amorphous Si63C23H14 at 2.222 g/cm³ by r2SCAN+rVV10 (remark: a learned potential made the glass) => Young's modulus 119.260 GPa, mean bond length ⟨d⟩ 2.132 Å, formation energy per atom (E_form) 0.225 eV atom⁻¹, P -3.709 GPa
amorphous Si-H-N-O (31 at.% H, 8 at.% N and 6 at.% O, balance Si, ρ = 1.809 g/cm³) by r2SCAN+rVV10 (remark: a learned potential made the glass) => Young's modulus 52.005 GPa, mean number of nearest neighbours 3.725, mean bond length ⟨d⟩ 2.187 Å, formation energy per atom (E_form) -0.236 eV atom⁻¹, P -0.613 GPa
amorphous SiB3 (ρ = 2.494 g/cm³) by r2SCAN+rVV10 (remark: a learned potential made the glass) => Young's modulus 258.118 GPa, mean number of nearest neighbours 5.493, mean bond length ⟨d⟩ 1.906 Å, formation energy per atom (E_form) 0.254 eV atom⁻¹, P -0.774 GPa
amorphous C-Si-N-O (24 at.% Si, 14 at.% N and 10 at.% O, balance C, ρ = 2.413 g/cm³) by r2SCAN+rVV10 (remark: a learned potential made the glass) => Young's modulus 183.995 GPa, mean number of nearest neighbours 3.173, mean bond length ⟨d⟩ 1.642 Å, formation energy per atom (E_form) -0.300 eV atom⁻¹, P -2.302 GPa
amorphous C58H23Si13N6 at 2.253 g/cm³ by r2SCAN+rVV10 (remark: a learned potential made the glass) => Young's modulus 182.010 GPa, mean number of nearest neighbours 3.419, mean bond length ⟨d⟩ 1.621 Å, formation energy per atom (E_form) 0.177 eV atom⁻¹, P 3.101 GPa
amorphous Si78N10C7H5 at 2.348 g/cm³ by r2SCAN+rVV10 (remark: a learned potential made the glass) => Young's modulus 128.838 GPa, mean bond length ⟨d⟩ 2.209 Å, formation energy per atom (E_form) 0.059 eV atom⁻¹, P -2.042 GPa
amorphous Si0.853C0.147:H (25 at.% H, ρ = 2.160 g/cm³) by r2SCAN+rVV10 (remark: a learned potential made the glass) => Young's modulus 98.413 GPa, mean bond length ⟨d⟩ 2.262 Å, formation energy per atom (E_form) 0.180 eV atom⁻¹, P 1.046 GPa
amorphous Si:H (21 at.% H, ρ = 2.191 g/cm³) by r2SCAN+rVV10 (remark: a learned potential made the glass) => Young's modulus 95.163 GPa, mean number of nearest neighbours 3.978, mean bond length ⟨d⟩ 2.339 Å, formation energy per atom (E_form) 0.228 eV atom⁻¹, P 2.364 GPa